DFT results

Ra₂ZrO₄ (radium zirconium oxide) [I4/mmm, #139], point defect V_Ra⁰, 35-atom cell by GGA-PBEsol → net spin magnetisation per cell 1.998 μ_B, highest spin moment of any atom 0.208 μ_B
RhBr₃ (rhodium bromide) [C2/m, #12], 2D sheet, 4 layers by r2SCAN+D3(BJ) → calculated smallest direct gap 1.530 eV
WTaAs₃ (tungsten tantalum arsenide) [C2/m, #12], (1 0 0) slab, 22.1 Å film by GGA-PBEsol → N(E) within ~0.2 eV of EF 0.504 states/eV per atom
IrWO₅ (iridium tungsten oxide) [Amm2, #38] by r²SCAN → lattice parameter a 3.765 angstrom, cell length b 3.915 angstrom, c-axis length 12.34 angstrom
LaTiAlGe₂ (lanthanum titanium aluminum germanide) [I4̄m2, #119] by GGA-PBEsol → E_form -0.67 eV atom⁻¹
Au₂AgAl intermetallic [P4/mmm, #123] by r²SCAN → lattice parameter a 3.101 angstrom, c-axis length 6.941 angstrom
Ca₃ZnN (calcium zinc nitride) [Pm3̄m, #221] by r²SCAN → E_form -0.58 eV atom⁻¹
alpha-Co₂Si, point defect Pt_Co (site 1 of 2), 1 in 16 by GAM → N(E) within ~0.4 eV of EF 0.890 states/eV per atom, spin polarization near the Fermi level -50.08 %, net spin magnetisation per cell 11.9 μ_B, highest spin moment of any atom 1.101 μ_B
V₅InC₂ (vanadium indium carbide) [Immm, #71] by GGA-PBEsol → average volume per atom 11.8 A^3/atom
SrRuAlO₆ (strontium ruthenium aluminum oxide) [P312, #149], (112̄0) slab, 5.0 Å film by PBEsol+DMFT → maximum long-time d-shell magnetic moment in the paramagnetic phase 0.743 μ_B, largest unscreened (instantaneous) d-shell local moment 1.762 μ_B
Cu2CdGeSSe3 [Cm], (010) surface, 12.0 Å film by GGA-PBEsol → surface energy σ 0.56 J/m2
A15 Nb₃Te, point defect Na_Nb, 1 in 24 by r²SCAN → N(E) within ~0.4 eV of EF 0.541 states/eV per atom
YAlCO [P6₃mc, #186], (112̄0) slab, 3.4 Å film by HSE → surface energy σ 1.42 J/m2
YAuBi₂ intermetallic [P4/mmm, #123], point defect V_Bi⁰, 32-atom cell, from the pure elements by r²SCAN → defect formation energy -0.11 eV
SrAlNbO₅ (strontium aluminum niobium oxide) [C2/c, #15], point defect Sn_Nb, 1 in 4 by TM (remark: doubtful: it includes the strain energy of another functional's geometry) → substitution energy 5.59 eV
Cu₂ZnSiSe₃Te [Cm, #8], point defect Hg_Cu, 1 in 8 by SevenNet-l3i5 (machine-learned potential) → substitution energy 0.50 eV
V₃W₅ intermetallic [P4/mmm, #123], point defect Vac_V⁰ (site 1 of 2), 32-atom cell by optPBE-vdW → N(E) within ~0.4 eV of EF 0.711 states/eV per atom
Hf₅Mo₅Ge₆ (hafnium molybdenum germanide) [P321, #150], point defect Mo_Hf⁰ (8-fold site), 32-atom cell, from the pure elements by DFT-LDA (remark: doubtful: it includes the strain energy of another functional's geometry) → defect formation energy 1.17 eV
VWTaC3 [P3m1] by HSE → N(E) within ~0.4 eV of EF 0.379 states/eV per atom
HfPdGa₂ intermetallic [Pnma, #62], (1 0 0) slab, 9.8 Å film by r²SCAN → surface energy σ 1.86 J/m2
Hf₃Mn₂Ir intermetallic [P4/mmm, #123] by r²SCAN → total magnetic moment per atom 0.10 μB/atom
La₂Sc₂BiSb (lanthanum scandium bismuth antimonide) [I4mm, #107] by HSE → N(E) within ~0.4 eV of EF 0.954 states/eV per atom
CoAuCu4Sn6 [P-3m1] by GGA-PBEsol → bulk modulus K 100 GPa
Ca₂IrInN (calcium iridium indium nitride) [P4/mmm, #123], point defect Mn_Ir, 1 in 6 by GGA-PBEsol → substitution energy 0.12 eV
Ga₃Al₅N₇As [Cm, #8], point defect Zn_Ga (site 1 of 3), 1 in 6 by optB88-vdW → N(E) within ~0.4 eV of EF 0.026 states/eV per atom
Zr₃Ti₂NbN₆ (zirconium titanium niobium nitride) [P3m1, #156] by DFT-LDA → N(E) within ~0.4 eV of EF 0.395 states/eV per atom
ScIn₂GaO₆ (scandium indium gallium oxide) [Cm, #8], point defect V_In⁰ (site 2 of 2), 30-atom cell by GGA-PBEsol → calculated largest Eg near the Fermi energy 1.765 eV, calculated gap between the highest occupied and lowest unoccupied levels 0.000 eV
hexagonal GeSb₄Te₇ [P3̄m1, #164], point defect Se_Sb (site 1 of 2), 1 in 16 by HSE → calculated largest Eg near the Fermi energy 0.456 eV, calculated gap between the highest occupied and lowest unoccupied levels 0.000 eV; vs observed: GeSb4Te7 (amorphous): optical gap 0.5 eV (film, optical transmission)
ScAuAg [I4mm], (110) surface, 7.4 Å film by HSE (remark: doubtful: it includes the strain energy of another functional's geometry) → surface energy σ 1.22 J/m2
FePt₅Zn₄ intermetallic [P4/mmm, #123], (1 0 1) slab, 11.1 Å film by r²SCAN → work function Φ 4.38 eV
La₂Pd₆Zn intermetallic [P3̄m1, #164], (101̄1) slab, 7.6 Å film by rev-vdW-DF2 → work function Φ 3.09 eV
Heusler ZrCu₂In by HSE → N(E) within ~0.2 eV of EF 0.262 states/eV per atom, average electron speed at the Fermi level 8.666 10⁵ m/s